DFT results

When antiperovskite Gd₃AlC (-2.4% biaxial strain in the (001) plane) is calculated with DFT-PBEsol, the computed electronic band gap is 0.00 eV.